Computed values

crystal	case	method	pre-kick mean Al-N bond length to the surface [angstrom]	length of the group's internal Al-F bond before the kick [angstrom]	summed Bader atomic charges of the moiety before the momentum kick [e]	Bader effective charge of the struck aluminum atom before momentum transfer [e]	average QTAIM charge of the N atoms directly bonded to it before the impulse [e]
AlN(0001), with NH2 on three in four of the top Al atoms and NH3 on the rest, then modified (NH2 replaced by F: 1.0 per nm²)	recoil ejection of AlF from the surface, AlF recoiling as a unit along the outward normal, bound to the surface by 3 Al–N bonds, its Al initially 2.52 Å below the uppermost atom, 1.00 nm² supercell at 0 K	r²SCAN	1.88	1.73	1.54	2.42	-2.39